Computed values

1. the gas-phase dissociative electron attachment e⁻ + SiCl3(Me-amd) → SiCl3⁻ + Me-amd, Me-amd: N,N'-dimethylacetamidinato: PBE0-D3(BJ)//ωB97X-D3(BJ) (remark: not checked against measurements) reaction threshold energy from thermochemistry at 0 K 1.40 eV
2. the gas-phase dissociative ionization e⁻ + Mg(NEt2)(OH) → Mg(NEt2) + OH⁺ + 2 e⁻: ωB97M-V//ωB97X-D3(BJ) (remark: not checked against measurements) reaction threshold energy from thermochemistry at 0 K 17.77 eV
3. initially clean Si(100)-p(2×2) with buckled dimers after adsorption of 6.8 H atoms per nm², removal of one surface atom as SiH4(g), surface unit cell of 1.18 nm²: rev-vdW-DF2//r2SCAN+rVV10 (remark: not checked against measurements; an upper bound) ΔE$_{removal}$ at the most favorable site found, with any ligands drawn from the surface 5.31 eV
4. Na/GaSe monolayer with one upper-face Se monovacancy (one Na atom, no substrate): HSE06+rVV10 on r2SCAN+rVV10 geometries (remark: not checked against measurements) permeation barrier through the sheet from the upper side, relative to the adsorption site where the atom lands 2.99 eV, permeation barrier through the sheet from the lower side, relative to the adsorption site where the atom lands 3.06 eV